Within optB88-vdW on rev-vdW-DF2 geometries, an ordered monolayer of the phosphonic acid C12H24F3O3P (R-PO(OH)2 → RPO3H* + ½ H2, R = 12,12,12-trifluorododecyl) on uncoated NiAl(110) substrate (remark: this kind of calculation missed its lab check) is found to have a surface coverage that minimizes the energy per molecule (out of 2.89, 3.46 and 4.33) of 4.33 molecules/nm². An ordered monolayer of the carboxylic acid C8H8O2 (R-COOH → RCOO* + ½ H2, R = benzyl) on adsorbate-free Al(111) surface was studied in rev-vdW-DF2 (remark: this kind of calculation missed its lab check), where its surface coverage that minimizes the energy per molecule (out of 3.63, 4.15 and 4.84) equals 3.63 molecules/nm². An ordered monolayer of the thiol C10H5F17S (R-SH → RS* + H*, R = 1H,1H,2H,2H-perfluorodecyl, H* on a surface anion) on bare hexagonal La2O3(0001) was studied in optB88-vdW on rev-vdW-DF2 geometries (remark: this kind of calculation missed its lab check; at one density or more, includes a rearrangement of the surface), where its surface coverage that minimizes the energy per molecule (out of 2.49, 2.99 and 3.74) equals 3.74 molecules/nm². An ordered monolayer of the thiol C12H26S (R-SH → RS* + H*, R = dodecyl, H* on a surface anion) on uncoated RuO2(110) substrate was studied in optB88-vdW on rev-vdW-DF2 geometries (remark: this kind of calculation missed its lab check; r2SCAN+rVV10's magnetism here may be an artefact; at one density or more, a packing that reacted further is lower, so the layer may not last; at one density or more, without spin, though the layer may be magnetic), where its surface coverage that minimizes the energy per molecule (out of 2.55, 3.4 and 5.1) equals 2.55 molecules/nm². Within BEEF-vdW on rev-vdW-DF2 geometries, an ordered monolayer of the carboxylic acid C13H10O2 (R-COOH → RCOO* + ½ H2, R = biphenyl-4-yl) on bare Ag(111) (remark: this kind of calculation missed its lab check) is found to have a surface coverage that minimizes the energy per molecule (out of 3.47, 3.97 and 4.63) of 4.63 molecules/nm². Within BEEF-vdW on rev-vdW-DF2 geometries, an ordered monolayer of the thiol C2H6S (R-SH → RS* + ½ H2, R = ethyl) on bare Ir(111) (remark: this kind of calculation missed its lab check) is found to have a surface coverage that minimizes the energy per molecule (out of 3.93, 4.49 and 5.24) of 3.93 molecules/nm². An ordered monolayer of the alcohol C12H26O (R-OH → RO* + ½ H2, R = dodecyl) on uncoated TiN(100) substrate was studied in BEEF-vdW on rev-vdW-DF2 geometries (remark: this kind of calculation missed its lab check), where its surface coverage that minimizes the energy per molecule (out of 3.2, 3.74 and 4.48) equals 4.48 molecules/nm². An ordered monolayer of the carboxylic acid C12H24O3 (R-COOH → RCOO* + ½ H2, R = 11-hydroxyundecyl) on adsorbate-free Co(0001) surface was studied in BEEF-vdW on rev-vdW-DF2 geometries (remark: this kind of calculation missed its lab check), where its surface coverage that minimizes the energy per molecule (out of 3.81, 4.76 and 5.44) equals 4.76 molecules/nm². An ordered monolayer of the carboxylic acid C19H38O2 (R-COOH → RCOO* + ½ H2, R = octadecyl) on adsorbate-free Nb(110) surface was studied in r²SCAN+rVV10 on rev-vdW-DF2 geometries (remark: this kind of calculation missed its lab check; at one density or more, a carboxylate has bent over, and binds through its carbon too), where its surface coverage that minimizes the energy per molecule (out of 3.72, 4.34 and 5.21) equals 3.72 molecules/nm². An ordered monolayer of the carboxylic acid C12H25NO2 (R-COOH → RCOO* + ½ H2, R = 11-aminoundecyl) on adsorbate-free Rh(111) surface was studied in r²SCAN+rVV10 on rev-vdW-DF2 geometries (remark: this kind of calculation missed its lab check), where its surface coverage that minimizes the energy per molecule (out of 4.02, 4.6 and 5.36) equals 4.02 molecules/nm². Within optB88-vdW on rev-vdW-DF2 geometries, an ordered monolayer of the alkene C9H10 (Si-H* + R-CH=CH2 → Si-CH2CH2R*, R = benzyl) on Si(111) with a full monolayer of atomic H in atop positions (remark: this kind of calculation missed its lab check) is found to have a surface coverage that minimizes the energy per molecule (out of 3.13, 3.91 and 5.21) of 3.91 molecules/nm². An ordered monolayer of the silanetriol C7H10O3Si (O-H* + R-Si(OH)3 → O-Si(OH)2R* + H2O, R = benzyl) on 4H-polytype SiC(0001) with every topmost Si atom bearing one OH was studied in r²SCAN+rVV10 on rev-vdW-DF2 geometries (remark: this kind of calculation missed its lab check; on the hexagonally stacked one of this polytype's two terraces; the silanes aren't cross-linked), where its surface coverage that minimizes the energy per molecule (out of 3.49, 4.07 and 4.88) equals 3.49 molecules/nm². Within optB88-vdW on rev-vdW-DF2 geometries, an ordered monolayer of the carboxylic acid C9H18O2 (R-COOH → RCOO* + H*, R = octyl, H* on a surface anion) on uncovered (110) surface of TiO2 with the rutile structure (remark: this kind of calculation missed its lab check; sensitive to the slab's thickness; at one density or more, not every molecule is bonded to the surface; at one density or more, protons moved, so the layer isn't quite the equation's product) is found to have a surface coverage that minimizes the energy per molecule (out of 2.61, 3.49 and 5.23) of 2.61 molecules/nm². Within r²SCAN+rVV10 on rev-vdW-DF2 geometries, an ordered monolayer of the sulfonic acid C6H6O3S (R-SO3H → RSO3* + H*, R = phenyl, H* on a surface anion) on uncovered (110) surface of SnO2 with the rutile structure (remark: this kind of calculation missed its lab check; sensitive to the slab's thickness; at one density or more, not every molecule is bonded to the surface) is found to have a surface coverage that minimizes the energy per molecule (out of 2.33, 3.11 and 4.66) of 2.33 molecules/nm². An ordered monolayer of the carboxylic acid C8H8O2 (R-COOH → RCOO* + H*, R = benzyl, H* on a surface anion) on uncoated AlN(10-10) substrate was studied in BEEF-vdW on rev-vdW-DF2 geometries (remark: this kind of calculation missed its lab check), where its surface coverage that minimizes the energy per molecule (out of 2.59, 3.24 and 4.32) equals 3.24 molecules/nm². An ordered monolayer of the sulfonic acid C10H5F17O3S (R-SO3H → RSO3* + H*, R = 1H,1H,2H,2H-perfluorodecyl, H* on a surface anion) on clean α-Al2O3(1-102) surface was studied in BEEF-vdW on rev-vdW-DF2 geometries (remark: this kind of calculation missed its lab check), where its surface coverage that minimizes the energy per molecule (out of 2.05, 2.74 and 3.08) equals 3.08 molecules/nm². An ordered monolayer of the amine C12H27N (R-NH2 → RNH2*, R = dodecyl) on bare TiC(100) was studied in optB88-vdW on rev-vdW-DF2 geometries (remark: this kind of calculation missed its lab check), where its surface coverage that minimizes the energy per molecule (out of 3.57, 4.29 and 5.36) equals 3.57 molecules/nm². Within BEEF-vdW on rev-vdW-DF2 geometries, an ordered monolayer of the sulfonic acid C6H6O3S (R-SO3H → RSO3* + H*, R = phenyl, H* on a surface anion) on bare monoclinic ZrO2(001) (remark: this kind of calculation missed its lab check; at one density or more, includes a rearrangement of the surface) is found to have a grafting density that minimizes the energy per molecule (candidates 2.48 and 3.73) of 2.48 molecules/nm². Within rev-vdW-DF2, an ordered monolayer of the phosphonic acid C6H6F9O3P (R-PO(OH)2 → RPO3H* + H*, R = 1H,1H,2H,2H-perfluorohexyl, H* on a surface anion) on uncoated GaN(10-10) substrate (remark: this kind of calculation missed its lab check; at one density or more, protons moved, so the layer isn't quite the equation's product) is found to have a surface coverage that minimizes the energy per molecule (out of 2.03, 2.43 and 3.04) of 2.03 molecules/nm². An ordered monolayer of the thiol C8H18S (R-SH → RS* + H*, R = octyl, H* on a surface anion) on bare MgO(100) was studied in rev-vdW-DF2 (remark: this kind of calculation missed its lab check; at one density or more, protons moved, so the layer isn't quite the equation's product), where its surface coverage that minimizes the energy per molecule (out of 3.25, 3.79 and 4.55) equals 4.55 molecules/nm². An ordered monolayer of the carboxylic acid C7HF5O2 (R-COOH → RCOO* + ½ H2, R = pentafluorophenyl) on bare RuAl(110) was studied in optB88-vdW on rev-vdW-DF2 geometries (remark: this kind of calculation missed its lab check; r2SCAN+rVV10's magnetism here may be an artefact), where its surface coverage that minimizes the energy per molecule (out of 2.66, 3.19 and 3.99) equals 3.99 molecules/nm². An ordered monolayer of the carboxylic acid C7H6O2 (R-COOH → RCOO* + ½ H2, R = phenyl) on bare WC(0001), ending in W was studied in rev-vdW-DF2 (remark: this kind of calculation missed its lab check; at one density or more, a carboxylate has bent over, and binds through its carbon too; at one density or more, a ring has leant over, and binds through its carbons), where its surface coverage that minimizes the energy per molecule (out of 3.42, 3.9 and 4.55) equals 3.90 molecules/nm². An ordered monolayer of the carboxylic acid C11H5F17O2 (R-COOH → RCOO* + ½ H2, R = 1H,1H,2H,2H-perfluorodecyl) on adsorbate-free Mo(110) surface was studied in BEEF-vdW on rev-vdW-DF2 geometries (remark: this kind of calculation missed its lab check; at one density or more, a carboxylate has bent over, and binds through its carbon too), where its surface coverage that minimizes the energy per molecule (out of 2.38, 2.86 and 3.58) equals 3.58 molecules/nm². Within optB88-vdW on rev-vdW-DF2 geometries, an ordered monolayer of the thiol C12H26S (R-SH → RS* + ½ H2, R = dodecyl) on adsorbate-free Ru(10-10) surface (remark: this kind of calculation missed its lab check) is found to have a grafting density that minimizes the energy per molecule (candidates 3.49 and 4.36) of 4.36 molecules/nm².